Computed values

[r2SCAN+rVV10] BiAgRbBr6 (C2): mean net atomic charge of Rb from Bader analysis = 0.86 e, mean net atomic charge of Ag from Bader analysis = 0.69 e, mean net atomic charge of Bi from Bader analysis = 1.53 e, mean net atomic charge of Br from Bader analysis = -0.51 e
[r2SCAN] Ir9RhCo2 (P4/mmm): largest spin magnetic moment in an atom-centered sphere = 2.05 μ_B